crystal & symmetry & system & method & result \\
\hline
FeCoAl2 & Fm-3m & external pressure of 5 GPa & BEEF-vdW & electronic DOS in a window of about ±0.2 eV centered on the Fermi energy 0.869 states/eV per atom; average electron speed at the Fermi level 3.040 10⁵ m/s \\
Ti3Te & P63/mmc & - & r²SCAN & electronic DOS in a window of about ±0.2 eV centered on the Fermi energy 1.202 states/eV per atom; relative energy vs. the Pm-3n polymorph 83.39 meV per atom \\
AgCu2Al & P-6m2 & - & GGA-PBEsol & electronic DOS in a window of about ±0.2 eV centered on the Fermi energy 0.217 states/eV per atom; average electron speed at the Fermi level 9.500 10⁵ m/s; G_VRH 52.16 GPa; Young's modulus E in the Hill approximation 138.2 GPa; elastic stiffness constant C11 204.4 GPa; elastic stiffness constant C12 100.2 GPa \\
SrZn2MgGa & I4mm & - & r2SCAN+SOC & electronic DOS in a window of about ±0.2 eV centered on the Fermi energy 0.443 states/eV per atom \\
TaPt2 & Cmcm & +1.5% uniaxial strain along [100] & OFR2 & electronic DOS in a window of about ±0.2 eV centered on the Fermi energy 0.391 states/eV per atom; strain energy 3.861 meV per atom; uniaxial stress (tension positive) 5.130 GPa \\
ScZr4 & I4/m & - & HSEsol & electronic DOS in a window of about ±0.2 eV centered on the Fermi energy 1.159 states/eV per atom \\
Ti3ZnAl3Si2 & P-62m & on the lattice of Sc3ZnAl3Si2 & DFT-LDA & electronic DOS in a window of about ±0.2 eV centered on the Fermi energy 0.778 states/eV per atom; largest single-site spin moment (m_max) 0.000 μB \\
1T-TaSe2 & - & - & r²SCAN & electronic DOS in a window of about ±0.2 eV centered on the Fermi energy 0.510 states/eV per atom; average electron speed at the Fermi level 5.289 10⁵ m/s \\